Calculated properties

| formula | space group | functional | result |
|---|---|---|---|
| orthorhombic Ca2Ni3B6 | #65 | r²SCAN | bulk modulus 166 GPa |
| monoclinic Na2Cu2ZrSe4 | #12 | r²SCAN | quadrupole coupling size (Cu) 8.29 MHz; highest NQR line (Cu) 4.27 MHz; field gradient Vzz (Zr) -3.26 ×10²¹ V/m²; field gradient's asymmetry (Zr) 0.62; quadrupole coupling size (Zr) 13.9 MHz; highest NQR line (Zr) 3.91 MHz |
| Ni5P6TeO24 | R3 | r2SCAN+U | elastic constant (C11) 194 GPa; elastic constant (C12) 79.7 GPa; elastic constant (C13) 75.7 GPa; elastic constant (C33) 191 GPa; elastic constant (C44) 49.3 GPa; elastic constant (C14) 1.9 GPa |
| triclinic Gd7CoI12 | #1 | r2SCAN+rVV10 | band centre from the valence band top (filled shells, I 5p) -4.29 eV |
| SrCaPb | Pnma | r²SCAN | gap slope with pressure -36.1 meV/GPa; calculated gap slope with log volume 1.08 eV; calculated least direct gap slope with log volume 1.10 eV; hydrostatic bulk modulus 29.9 GPa |
| orthorhombic Pt5Zn2Si | #55 | r²SCAN | absorption of a small sphere in water (400 to 700 nm) 16 μm²/μm³; absorption of a small sphere in water (700 to 1350 nm) 2.7 μm²/μm³ |
| Heusler MgNi2In | Fm-3m | r²SCAN | mean Bader charge (Mg) 1.59 e; mean Bader charge (Ni) -0.79 e; mean Bader charge (In) -0.01 e |
| Sc5Cu4Al | P4/mmm | r²SCAN | volume 17.4 Å³ per atom |
| orthorhombic Bi2CuAlS5 | #36 | r2SCAN shifted to the HSE06 gap | calculated onset above band gap 0.23 eV; onset of direct absorption at 10 per μm 2.69 eV; direct absorption at 589 nm 1.3 per μm; efficiency of an ideal solar cell 0.5 μm thick by direct absorption 22.0 % |
| tetragonal RhCuAl2 | #123 | r²SCAN | unscreened plasma energy of free electrons 6.54 eV; least unscreened plasma energy over polarisations 5.37 eV; lowest plasmon 19.08 eV; plasmonic quality −ε1/ε2 at 633 nm 1.4; sunlight absorbed by an opaque piece 35 %; daylight through a 10 nm film 58 % |
| triclinic AuPSe4 | #2 | r2SCAN+rVV10 | electrons per atom (filled shells, Au 5d) 9.3; band centre from the valence band top (filled shells, Au 5d) -4.58 eV; electrons per atom (filled shells, P 3p) 2.9; electrons per atom (filled shells, Se 4p) 4.3; band centre from the valence band top (filled shells, Se 4p) -2.75 eV |
| orthorhombic InGa4I5 | #71 | r2SCAN+rVV10 | energy of formation -0.30 eV per atom |
| La2CoIn8 | P4/mmm | r²SCAN | volume 24.9 Å³ per atom |
| Ca2Al3 | Fdd2 | r²SCAN | unscreened plasma energy of free electrons 2.84 eV; least unscreened plasma energy over polarisations 2.16 eV; lowest plasmon 12.21 eV; plasmonic quality −ε1/ε2 at 633 nm 0.54; sunlight absorbed by an opaque piece 36 %; daylight through a 10 nm film 27 % |
| SrAu2SnS4 | I222 | r2SCAN+rVV10 | hole mass (along c) 0.37 m_e; hole mass (along b) 0.58 m_e; hole mass (along a) 1.8 m_e |
| YCuZnAs2 | P3m1 | r²SCAN | elastic constant (C11) 169 GPa; elastic constant (C12) 48.7 GPa; elastic constant (C13) 46.3 GPa; elastic constant (C33) 159 GPa; elastic constant (C44) 16.6 GPa; elastic constant (C14) 4.7 GPa |